compound & theory & remark & result \\
\hline
Mn diffusion in bulk hcp Ru & RPBE & the same calculation in r2SCAN missed its lab check & relative stability of substitutional Mn (energy above the lowest-energy Mn state there) 0.00 eV; energy difference between the substitutional Mn–vacancy pair on Ru sites and the most stable state of Mn there 2.65 eV \\
Mn diffusion along the Σ9 (111)/(-1-15)[1-10] asymmetric tilt grain boundary in fcc Cu & r2SCAN meta-GGA & this method missed its lab check & relative stability of substitutional Mn (energy above the lowest-energy Mn state there) 0.00 eV \\